Relaxed structures from a DFT study of these cases:
- bulk wurtzite ZnO; stress-free
- bulk CsCl-type NiAl; stress-free
- a shorted capacitor of wurtzite ZnO (0001) between NiAl(110) electrodes; 8 cation planes thick, CsCl-type NiAl strained to fit the film, abrupt single-domain model

They can include metastable forms, forms that only their symmetry keeps from distorting, and reference structures, such as a clean host or a free molecule. Many lattices were held, and may come from another functional. Learned potentials proposed many of the starting structures, and made any amorphous part.

A periodic stack of film and electrode (20 Al, 20 Ni, 40 O and 40 Zn atoms), relaxed in r2SCAN+rVV10 with its third lattice vector free:
120
Lattice="0 5.5898 0 -8.0682 2.7949 0 0.5312 -1.5467 31.416" pbc="T T T"
Zn -3.274 5.477 0.277
O -4.908 2.788 1.781
O -1.644 2.784 1.788
O -0.085 0.007 1.896
O -6.47 5.598 1.901
O -3.277 5.571 2.149
Zn -6.5 3.716 2.515
Zn -0.056 3.717 2.517
Zn -1.635 0.983 2.617
Zn -3.276 3.624 2.554
Zn -4.921 6.578 2.615
O -6.495 3.707 4.478
O -3.273 3.678 4.51
O -0.053 3.707 4.48
O -1.645 0.928 4.558
O -4.901 6.521 4.557
Zn -3.274 5.559 5.137
Zn -0.028 -0.026 5.162
Zn -4.896 2.795 5.197
Zn -1.651 2.791 5.197
Zn -6.519 5.565 5.16
O -0.037 -0.028 7.12
O -4.89 2.776 7.147
O -1.655 2.775 7.146
O -6.505 5.561 7.119
O -3.272 5.557 7.106
Zn -1.661 0.898 7.76
Zn -6.506 3.707 7.792
Zn -3.273 3.705 7.788
Zn -0.039 3.706 7.786
Zn -4.883 6.489 7.76
O -1.652 0.9 9.723
O -6.496 3.698 9.748
O -3.267 3.698 9.745
O -0.037 3.698 9.741
O -4.879 6.492 9.724
Zn -0.045 -0.03 10.387
Zn -4.88 2.761 10.384
Zn -1.651 2.76 10.379
Zn -6.489 5.565 10.383
Zn -3.265 5.565 10.378
O -0.037 -0.027 12.347
O -4.873 2.767 12.348
O -1.644 2.766 12.34
O -6.49 5.569 12.342
O -3.258 5.569 12.338
Zn -1.647 0.907 12.998
Zn -6.492 3.705 12.981
Zn -3.255 3.706 12.98
Zn -0.036 3.699 12.995
Zn -4.874 6.49 12.989
O -6.487 3.716 14.941
O -3.25 3.712 14.94
O -1.64 0.914 14.959
O -0.032 3.707 14.958
O -4.868 6.479 14.951
Zn -4.87 2.766 15.543
Zn -0.022 -0.018 15.599
Zn -1.647 2.777 15.61
Zn -6.491 5.572 15.612
Zn -3.247 5.567 15.611
O -4.867 2.748 17.492
O 0.014 -0.012 17.557
O -1.675 2.787 17.571
O -6.496 5.577 17.583
O -3.219 5.576 17.577
Zn -6.421 3.705 18.248
Zn -4.852 0.909 18.275
Zn -1.582 0.921 18.293
Zn -3.321 3.707 18.263
Zn -0.069 3.718 18.296
Ni -4.753 3.792 20.508
Al -6.763 2.362 20.601
Al -2.729 2.375 20.599
Al -6.763 5.206 20.564
Al -2.731 5.193 20.583
Ni -4.743 0.986 20.736
Ni -0.705 0.993 20.655
Ni -0.717 3.788 20.701
Al -0.711 -0.397 22.649
Al -4.743 2.42 22.612
Al -0.712 2.379 22.638
Ni -6.78 3.788 22.641
Al -4.743 5.153 22.618
Ni -2.757 0.991 22.694
Ni -2.697 3.786 22.678
Ni -6.74 6.578 22.681
Ni -4.74 1.004 24.645
Ni -4.743 3.774 24.638
Ni -0.742 1.009 24.677
Al -6.761 2.395 24.71
Ni -0.684 3.77 24.653
Al -6.762 5.175 24.712
Al -2.728 5.17 24.725
Al -2.73 2.405 24.755
Al -0.704 -0.422 26.618
Al -4.76 5.172 26.608
Al -4.738 2.409 26.696
Al -0.73 2.412 26.71
Ni -2.727 0.959 26.801
Ni -6.77 3.785 26.807
Ni -6.764 6.579 26.795
Ni -2.739 3.833 26.925
Ni -4.741 0.919 28.498
Ni -0.733 0.916 28.506
Ni -4.756 3.887 28.58
Ni -0.723 3.889 28.585
Al -2.74 2.334 28.907
Al -6.637 2.372 28.908
Al -6.906 5.175 28.909
Al -2.744 5.17 29.19
O -1.393 -0.649 30.641
O -4.096 4.93 30.642
O -6.176 2.248 30.727
O -7.38 5.038 30.727
O -2.739 2.218 30.762
Zn -4.463 1.257 31.199
Zn -1.022 1.26 31.21
Zn -5.784 4.075 31.38
Zn 0.296 4.077 31.374
